First-principles data

Calculations on Zn3CdBi (space group P21/m, monoclinic) with BEEF-vdW yield a calculated band gap of 0.0 eV.
With revM06, we obtain for C34H30N4S2 (space group P-1) a calculated band gap of 2.4 eV.
Calculations on Ge4SiC3 (space group Pmm2, orthorhombic) with r²SCANh yield a calculated band gap of 0.8 eV.
With LDA, we obtain for Ti3Cu (space group Pm-3m, cubic) (+1% biaxial strain in (110), no Poisson relaxation) a calculated band gap of 0.0 eV.
With DSH, we obtain for SiSeS (space group Pbcm) (Pbcm order with 67% unlike pairs) a calculated band gap of 4.3 eV.
With GLLB-SC, we obtain for NaScS2 (space group R-3m, rhombohedral) (-1.5% uniaxial strain parallel to [11-20]) a calculated band gap of 3.1 eV.
With HSE06+D3, we obtain for C6H6IAs (space group P21/m) a calculated band gap of 3.3 eV.
Calculations on Pd6CuAl2 (space group Fmmm, orthorhombic) with LDA yield a calculated band gap of 0.0 eV.
Calculations on Ti3Ru2Fe (space group P4/mmm, tetragonal) with WC yield a calculated band gap of 0.0 eV.
Calculations on CaMgFeGa2 (space group P4/mmm, tetragonal) with GGA-PBEsol (remark: not the ground state; doubtful) yield a calculated band gap of 0.0 eV.
With HSE, we obtain for Ti3Pd3GeSi2 (space group Imm2, orthorhombic) a calculated band gap of 1.1 eV.
With HSE, we obtain for Hg2SiTe4 (space group I-42m, tetragonal) a calculated band gap of 1.4 eV.
With HSE, we obtain for CaPtS3 (space group P63/mmc, hexagonal) a calculated band gap of 1.1 eV.
Calculations on Pt3Ge (space group I4/mcm, tetragonal) (at 3 GPa) with vdW-DF-cx yield a calculated band gap of 0.0 eV.
With rev-vdW-DF2, we obtain for Ca2SOCl2 (space group C2) a calculated band gap of 1.9 eV.
With r²SCAN, we obtain for Sr5Bi2OTe (space group P4/mmm, tetragonal) a calculated band gap of 1.2 eV.